DFT results

PBEsol predicts that BaCdO6Se2 (R-3) has a bulk modulus B of 59 GPa. PBEsol predicts that La2O6PtZn (R-3) has a heat of formation of -2.3 eV/atom. HSE06 gives Sr2CaF6 (Immm) a theoretical bandgap of 9.1 eV. r2SCAN gives ordered In0.75Ga0.25 (I4/mmm) a heat of formation of 0.1 eV/atom. LDA gives L12 Pd3Pt (ε_biax = -1% in the (001) plane) (remark: without LO-TO splitting) a highest Γ-point phonon frequency of 238 cm-1. r²SCAN+D3(BJ)-ATM predicts that GeO6SeSr (P312) has a theoretical bandgap of 3.6 eV. LDA gives GeSb2Te4 (R3m) a lowest optical phonon frequency at Γ (imaginary shown as negative) of 39.14 cm-1. PET-MAD-S 1.6 (machine-learned potential) predicts that KNa2Sb (Fm-3m) has a mean phonon thermal conductivity κph at a temperature of 300 K of 1.464 W m⁻¹ K⁻¹ and a directionally averaged lattice thermal conductivity at room temperature without isotope scattering of 1.466 W m⁻¹ K⁻¹. r2SCAN gives AsBa4BiCd2Sb2 (Pm) a lowest optical phonon frequency at Γ (imaginary shown as negative) of 43.17 cm-1. PBEsol predicts that SnSi6C (P-42m) (+2.4% biaxial strain in the (001) plane) has an average volume per atom of 19 Å^3/atom. PBEsol gives AlAsGa2InSb3 (Pm) an average volume per atom of 29 Å^3/atom. r2SCAN gives K3O4V (I-42m) (ε_biax = -1% in the (001) plane) a theoretical bandgap of 4.2 eV. PET-OMat-S (machine-learned potential) gives Br6Cs2Se (Fm-3m) an average volume per atom of 39 Å^3/atom. r2SCAN gives C4SiTaTi2 (P3m1) (uniaxially strained by -0.8% along [0001]) an a-axis length of 3.292 Å, a c of 10.79 Å, a crystallographic density Dx of 5.785 g/cc, an average distance from each atom to its closest neighbor of 1.978 Å, a minimum distance from Si to its nearest neighbors of 1.872 Å and a maximum first-shell Si–neighbour separation r_max of 1.995 Å. HSE06 predicts that AlIr2Sn2 (P-3m1) has an average volume per atom of 18 Å^3/atom. r²SCAN+D3(BJ)-ATM gives LaAgOSe (P4/nmm) (-2% uniaxial strain along [001]) an E_strain of 1.554 meV/atom and a uniaxial stress (tension positive) of -1.242 GPa. LDA predicts that BiISe (C2/m) has an average electron effective mass of 0.18 m_0. PBEsol predicts that CsSrTlCl6 (P312) has a lowest optical phonon frequency at Γ (imaginary shown as negative) of 15.85 cm-1, an average ε∞ of 2.717, a static refractive index n(0) averaged over directions of 1.648 and a double refraction (ne − no) of -0.084. HSE06 predicts that Ca2Rh3Zn (R-3m) has an average volume per atom of 18 Å^3/atom. HSE06 gives Sr2ScNbO6 (Fm-3m) (on the lattice of Ba2ScNbO6) a theoretical direct gap Eg,dir of 4.226 eV. PBEsol gives Ag3Ca2In (Cm) an average volume per atom of 23 Å^3/atom. r²SCAN+SOC predicts that CdPb2Sn2Te5 (P3m1) has a heat of formation of -0.4 eV/atom. RS-DDH predicts that Al2SeTe3Zn (P1) (uniaxially strained by -2.25% along [001]) has a theoretical direct gap Eg,dir of 2.543 eV. HSE06 gives AsS2Sc3 (Immm) (remark: without LO-TO splitting) a highest Γ-point phonon frequency of 310 cm-1. PET-MAD-S 1.6 (machine-learned potential) predicts that AgZn2Zr3 (P4/mmm) (ε_biax = +0.8% in the (001) plane) (remark: without LO-TO splitting) has a highest Γ-point phonon frequency of 185 cm-1. r2SCAN predicts that Bi3CdN (Pm-3m) has a density of states within about 0.2 eV of the Fermi energy of 0.609 states/eV per atom. LDA (VWN) predicts that Hg3Se2Te (C2) has a theoretical bandgap of 0.4 eV. HSE06 predicts that InMg2SnSr (I4mm) (strained +5.4% in shear between [110] and [001]) (remark: without LO-TO splitting) has a highest Γ-point phonon frequency of 235 cm-1. HSE06 gives Cs2HRbTe (P4/mmm) a crystallographic density Dx of 3.994 g/cc, an average distance from each atom to its closest neighbor of 3.149 Å, an a-axis length of 5.900 Å, a c of 5.731 Å and a ⟨dNN⟩ (Cs site, 2-fold coordination) of 2.950 Å. vdW-DF-cx predicts that AlNi6Zr (P4/mmm) (under biaxial strain of +3% in the (110) plane, other dimensions fixed) has a density of states within about 0.2 eV of the Fermi energy of 0.816 states/eV per atom. DD-RSH-CAM predicts that O2S2Sb4SeTe (Cm) (+2% strain along the [010] axis, no transverse cell relaxation) has a theoretical bandgap of 1.5 eV. r2SCAN predicts that Mn2CoAl (F-43m) (+1% uniaxial strain along [001], other dimensions held) has a magnetic moment of 2.0 μ_B/atom. Measurements on unstrained Mn2CoAl (inverse Heusler, F-43m) find a saturation moment per atom of 0.5 μB.